Calculated properties

r²SCAN+rVV10 gives a free-standing (110)-cut membrane of rutile-structured TiO2 (P42/mnm) comprising 6 cationic layers (2×1 cell, bare, 1 Al_Ti + 1 H_i per 38 Å² cell, dopants in the middle layers) (remark: not checked against measurements) a solution energy (taking up corundum and H2O and giving off rutile TiO2) of -0.016 eV per Al and a magnitude of the dopant-induced change in the vacuum potential step across the slab of 0.20 eV. PBEsol on r²SCAN+rVV10 geometries gives a t-ZrO2 (101) slab in vacuum (P42/nmc, 6 cation layers) (hkl referred to a 3.6×3.6×5.2 Å cell, p(1×2) surface cell, clean surfaces, 2 Al substituting Zr and 1 O vacancy per 91 Å², dopants at the film centre) (remark: not checked against measurements) a dissolution energy of α-Al₂O₃ in the host, with monoclinic ZrO2 expelled of 0.891 eV per Al and a magnitude of the dopant-induced change in the vacuum potential step across the slab of 0.24 eV. LDA on r²SCAN+rVV10 geometries gives an isolated slab with 6 metal-atom layers built from bulk ferroelectric Pca21 HfO2 in the (111) orientation (polar axis c, with 1 × (OH⁻ added on the positive face and H⁺ added on the negative face), doped with 1 Al for Hf and 1 interstitial H per 45 Å² cell, dopants in the outermost cation layer at the polarization's negative face) (remark: not checked against measurements; includes a lasting rearrangement of the host) a solution energy (corundum and H2O consumed, monoclinic HfO2 formed) of -0.564 eV per Al.